Computed values

DFT-HSE06 predicts that P substituting for Ga in GaSb has a lower limit of the stable charge states of 0.00 e. DD-RSH-CAM gives Fe on Ge's site in diamond-cubic Ge (Fd-3m) (remark: a further charge may be stable; a charge may not be stable; this method missed its lab check) a lower limit of the stable charge states of -2 e. DD-RSH-CAM gives Se substituting for O in α-quartz SiO₂ (No. 154) (remark: the carriers may be the host's own) a lower limit of the stable charge states of -2 e. DFT-HSE06 gives interstitial Ti in In4AsP3 (P-43m) (an ordered alloy) (remark: a lower state may be missing; a further charge may be stable; this method missed its lab check) a lower limit of the stable charge states of 0.00 e. DD-RSH-CAM gives Ru substituting for W in 2H-WSe₂ (No. 194) (remark: a lower state may be missing) a lower limit of the stable charge states of -1 e. r²SCAN with HSE06 band edges predicts that Mo substituting for Y in cubic Y₂O₃ (No. 206) (Wyckoff 8a site, 6-fold coordinated by O, mean neighbour distance 2.28 Å) (remark: the carriers may be the host's own; a charge may not be stable) has a lower limit of the stable charge states of -1 e. DD-RSH-CAM predicts that an interstitial Ru atom in 3R-MoS₂ (remark: a lower state may be missing; a charge may not be stable; this method missed its lab check) has a lower limit of the stable charge states of -2 e. DD-RSH-CAM gives La on Al's site in alpha-AlF3 (R-3c) (remark: a further charge may be stable) a lower limit of the stable charge states of 0.00 e. DD-RSH-CAM predicts that Au substituting for In in ZnInGaO₄ (No. 160) (remark: a charge may not be stable) has a lower limit of the stable charge states of -2 e. r²SCAN with HSE06 band edges gives Ni substituting for Hf in monoclinic HfO₂ (No. 14) (remark: a charge may not be stable; this method missed its lab check) a lower limit of the stable charge states of -4 e. DFT-HSE06 predicts that Rh on Ga's site in zinc-blende GaAs (F-43m) (remark: a charge may not be stable) has a lower limit of the stable charge states of -2 e. r²SCAN+rVV10 with HSE06 band edges gives W substituting for Cd in hexagonal CdS (remark: a further charge may be stable) a lower limit of the stable charge states of 0.00 e. DD-RSH-CAM gives Ru on Al's site in zinc-blende AlAs (F-43m) (remark: a charge may not be stable) a lower limit of the stable charge states of -2 e. r²SCAN+rVV10 with HSE06 band edges gives Na on Mo's site in 2H-MoSe2 (P63/mmc) (remark: a further charge may be stable) a lower limit of the stable charge states of -2 e. DD-RSH-CAM gives an interstitial Cl atom in wurtzite BeO (remark: a lower state may be missing; the guest may have taken a host atom's site; a further charge may be stable; this method missed its lab check) a lower limit of the stable charge states of -1 e. DD-RSH-CAM gives an interstitial F atom in hexagonal La₂O₃ (remark: a lower state may be missing; this method missed its lab check) a lower limit of the stable charge states of -1 e.